Simulation summary

Task: estimate the r²SCAN result for Sc2Co3Ga in R-3m (-1% uniaxial strain along [1-100]).
Answer: density of states within about 0.2 eV of the Fermi level 1.162 states/eV per atom, energy relative to the unstrained cell 0.841 meV/atom and uniaxial stress, positive in tension -1.886 GPa

Task: estimate the PBEsol result for WTa2CN2 in Cm, monoclinic (remark: without LO-TO splitting).
Answer: highest zone-center phonon frequency 701 cm-1

Q: What does rVV10 give for tetragonal CHN (at a pressure of 1.5 GPa)?
A: The calculated band gap is 6.07 eV.

Task: estimate the PET-OMat-S (machine-learned potential) result for CuCd4 in I4/mmm, tetragonal (constrained to the Au4Cu lattice).
Answer: lowest optical phonon at the zone centre (negative if imaginary) 71.58 cm⁻¹

Task: estimate the PBEsol+DMFT result for NbCrSr2O6 in C2/m, monoclinic (at a pressure of 2 GPa) (remark: not the ground state).
Answer: largest lasting moment of a d shell in the paramagnet 2.872 μB and largest instantaneous moment of a d shell 3.033 μB

Q: What does r²SCAN give for KAg2PO4 in I-42m?
A: The mean electron effective mass is 0.42 m_e.

Task: estimate the r²SCAN result for TaIrSi in F-43m (-1.5% uniaxial strain along [111]).
Answer: lattice constant a 5.909 Å, density 12.92 g/cm³, mean distance to the nearest neighbour 2.537 Å, shortest distance from Ta to its first shell of neighbours 2.544 Å, longest distance from Ta to its first shell of neighbours 2.564 Å and mean transverse strain 0.430 %

Task: estimate the HSE06+D3(BJ) result for Al2Te5 in Cmc2_1, orthorhombic.
Answer: formation energy -0.35 eV/atom

Task: estimate the LDA result for HgMgTe2 in P-4m2, tetragonal.
Answer: calculated smallest direct gap 0.553 eV

Q: What does r²SCAN give for V5ZrN6 in P-3m1, trigonal?
A: The formation energy is -1.23 eV/atom.

Task: estimate the HISS result for Ti2CSi MAX phase ((0001)-plane biaxial strain: +0.5%).
Answer: volume 12.6 Å³/atom

Q: What does r²SCAN give for NbVO5 in Ama2?
A: The energy of mixing from V2O5 and Nb2O5 in the Cc structure is -31.37 meV/atom.

Task: estimate the PBEsol result for Mg4SSe3 in Pm-3m, cubic (under uniaxial strain of +1.6% in the [110] direction) (remark: doubtful: the k-mesh, or the interpolation on it, may be too coarse).
Answer: mean lattice thermal conductivity at 300 K 6.489 W/(m K) and mean lattice thermal conductivity at 300 K with a single isotope of each element 6.587 W/(m K)

Task: estimate the PBEsol+SOC result for Ag2ZnPt in P4mm, tetragonal (remark: doubtful: it includes the strain energy of another functional's geometry).
Answer: formation energy -0.16 eV/atom

Q: What does SevenNet-0 (machine-learned potential) give for BaMg3S4 in P63/mmc?
A: The volume is 21.3 Å³/atom.

Task: estimate the SevenNet-l3i5 (machine-learned potential) result for Eu2O2Se in P-3m1, trigonal (under uniaxial strain of -1% in the [11-20] direction).
Answer: lowest optical phonon at the zone centre (negative if imaginary) 88.57 cm⁻¹

Task: estimate the r²SCAN result for CuMoHf2 in Fm-3m, cubic.
Answer: volume 17.3 Å³/atom

Q: What does HSE06 give for In4Ga2P3As3 in P3m1 (at 1 GPa) (remark: without LO-TO splitting)?
A: The highest zone-center phonon frequency is 375 cm-1.

Task: estimate the LDA result for delafossite AgAlO2 in R-3m.
Answer: calculated smallest direct gap 2.750 eV

Task: estimate the HSEsol result for hcp iridium in P6_3/mmc, hexagonal (remark: doubtful: it includes the strain energy of another functional's geometry).
Answer: energy relative to the fcc structure 118.3 meV/atom

Task: estimate the r²SCAN result for SrLi4P2 in R-3m, rhombohedral.
Answer: lattice constant a 4.276 Å, lattice constant c 23.50 Å, density 2.374 g/cm³ and mean distance to the nearest neighbour 2.597 Å

Task: estimate the PET-OMat-S+D3(BJ) (machine-learned potential) result for CGe2Si5 in I-42m, tetragonal (shear strain of +1.5% between the [110] and [001] directions).
Answer: lowest optical phonon at the zone centre (negative if imaginary) 139.7 cm⁻¹

Q: What does r²SCAN give for Li2ThSr2S5 in C2/m, monoclinic (remark: without LO-TO splitting)?
A: The highest zone-center phonon frequency is 399 cm-1.

Q: What does PET-MAD-S 1.6 (machine-learned potential) give for LuYH4S4Cl2 in Pm, monoclinic?
A: The formation energy is -1.33 eV/atom.